{"formula": "VAl3", "sg": "I4/mmm", "case": "(213) surface, outer planes as cut: Al/Al/Al/V at depths of 0.0/0.4/0.7/1.1 Å, axes: 3.8 × 3.8 × 8.3 Å", "xc": "r2SCAN+rVV10//rev-vdW-DF2", "remark": "not checked against measurements", "surface energy per unit area (at mid-range chemical potentials) [J m-2]": 1.98}
{"formula": "removal of one hydrogen atom from an isolated AlH2Br molecule to leave AlHBr", "xc": "r2SCAN-D4//ωB97X-D3(BJ)", "remark": "not checked against measurements", "dissociation energy at 0 K [eV]": 3.35}
{"formula": "amorphous In-Ga-Zn-O (In:Ga:Zn = 2:1:2)", "case": "Ga atom (bonded to 4 O; 3.23 Å from the defect) at an O vacancy (charge +2; the missing O was bonded to 2 In, 1 Ga and 1 Zn; nearest metals Ga at 2.1 Å, Zn at 2.4 Å, In at 2.4 Å, In at 2.6 Å and Ga at 3.2 Å)", "xc": "LAK on r2SCAN geometries", "remark": "such values missed their lab check; a learned potential made the glass", "C_Q(⁷¹Ga) [MHz]": -23.5}
{"formula": "β-Si3N4(0001) with surface group densities of 6.0 nm⁻² for NH2 and 6.0 nm⁻² for NH", "case": "etch step (*N)2(*NH)Si(CH3) + HF(g) + H2O(g) → (*N)2(*NH)SiF + CH4(g) + H2O(g) (HF replacing CH3, with H2O as the proton's relay), 1.50 nm² surface cell", "xc": "HSE06-D3(BJ)//r2SCAN+rVV10", "calculated thin-slab energy gap before the reaction step, taking surface states into account [eV]": 4.18, "highest occupied orbital energy of the initial slab on the absolute vacuum scale [eV]": -4.92, "lowest unoccupied level of the slab relative to the vacuum level before reaction [eV]": -0.74, "calculated HOMO–LUMO gap of the thin slab after the step (including surface states, any gaseous product removed) [eV]": 4.36, "vacuum-referenced energy of the slab's highest occupied state after reaction and desorption of any volatile product [eV]": -5.14, "lowest unoccupied orbital energy ε_LUMO of the slab relative to E_vac (post-step, any volatile product removed) [eV]": -0.77}
{"formula": "a free-standing (001) film of 6 cation layers cut from tetragonal (P42/nmc) HfO2", "case": "indexed on a 3.6 × 3.6 × 5.2 Å cell, with 2 H2O taken up on each face per 25 Å² cell", "xc": "LDA on r2SCAN+rVV10 geometries", "remark": "not checked against measurements; the film left that phase as it relaxed, and what it became depends on the search", "slab energy in excess of the bulk crystal and free H2O at 0 K, divided by the total area of both surfaces [J m-2]": -0.786, "excess energy over the bulk monoclinic (P21/c) polymorph and free H2O molecules at 0 K [meV per cation]": -93.2}
{"formula": "hydroxylated α-cristobalite SiO2(101) (single silanols, 4.9 OH/nm²)", "case": "surface O atom (bonded to Si, and to Al of the adsorbate; 0.4 Å below the adsorbate-free surface's top heavy atom) beside the adsorbed product of the step O-AlCl2* + H2O → O-AlCl(OH)* + HCl (earlier: AlCl3 monomer binds at O-H and loses Cl as HCl), surface coverage 0.61 nm⁻²", "xc": "r2SCAN+rVV10", "remark": "the product may have lower forms", "oxygen–silicon bond length [Å]": 1.59, "oxygen–aluminum bond distance to the adsorbate [Å]": 1.71}
{"formula": "t-phase Hf0.5Zr0.5O2 (space group P42/nmc) with 12.5 cation% Ga and 12.5 cation% Ta", "case": "zero external stress, random alloy modelled by one Hf12Zr12Ga4Ta4O64 SQS", "xc": "HSE06 on r2SCAN+rVV10 geometries", "remark": "not checked against measurements", "calculated electronic band gap (counting any defect levels) [eV]": 5.30}
{"formula": "clean TiN(100) surface", "case": "reaction [C4H3S]* + Ru(tmm)(CO)3 → [C4H3S]Ru(tmm)(CO)2* + CO (Ru(tmm)(CO)3 = tricarbonyl(trimethylenemethane)ruthenium) at a full inhibitor layer of thiophene (bound by thiophene → C4H3S* + ½ H2; 3.9 per nm²), lateral cell area 1.78 nm², under 10 Pa of gas", "xc": "transition-state theory on rev-vdW-DF2//r2SCAN+rVV10", "remark": "not checked against measurements; with estimated vibrations", "Arrhenius activation energy E_a with the adsorbed state as initial state, T = 250 °C [eV]": 1.85, "decadic logarithm of the rate coefficient in s⁻¹ for reaction out of the adsorbed state at 250 °C": -4.7, "log10(k_−1/s⁻¹) for the reverse step at 250 °C": 9.2, "log10 of the reactive uptake coefficient at 250 °C": -18.4}
{"formula": "the gas-phase reaction BH2Br → BHBr + H", "xc": "a collision-limit estimate on ωB97M-V//PBE0-D3(BJ) with Lindemann falloff", "remark": "not checked against measurements", "log10 of an upper bound on the rate constant in s⁻¹ at 300 °C, in 100 Pa of N2": -28.1}
{"formula": "aqueous Si–N bond cleavage by HF at a SiH-NH corner site of the Si4(NH)6 cage model of silicon nitride (other corners H-terminated)", "case": "1 M etchant, 3 more waters treated explicitly, associative channel", "xc": "ωB97M-V/C-PCM//B3LYP-D4", "remark": "this method missed its lab check", "ΔG of the reactant complex vs. separated reactants (25 °C) [kJ mol⁻¹]": 21.3, "ΔG‡(TS1) vs. separated reactants (Si–F formation, 25 °C) [kJ mol⁻¹]": 29.0, "free energy of the adduct intermediate relative to the isolated reactants at 25 °C [kJ mol⁻¹]": -42.5, "relative Gibbs energy of the post-reaction complex (25 °C, separated reactants as zero) [kJ mol⁻¹]": -113.1}
{"formula": "ScF3(100) at its fivefold site", "case": "reaction Sc* + F* + SiI4(g) → ScI* + SiFI3(g) at a top Sc atom (originally bonded to 5 F), 1.62 nm² cell", "xc": "ωB97M-V//r2SCAN+rVV10", "remark": "not checked against measurements", "reaction energy of ligand uptake [eV]": -0.62}
{"formula": "Ru(acac) adsorbed on Ru(10-11)", "case": "acac: acetylacetonate", "xc": "rev-vdW-DF2", "remark": "close to its periodic image, so may depend on the cell's size", "minimum Ru(ads)-Ru(surf) bond distance [Å]": 2.46, "shortest adsorbate-to-substrate C–Ru bond distance [Å]": 2.20, "shortest adsorbate-to-substrate O–Ru bond distance [Å]": 2.10, "length of the longest C-C bond within the adsorbed species [Å]": 1.51, "Ru–O bond length in the adsorbate [Å]": 2.02, "longest C-O bond length in the adsorbate [Å]": 1.40}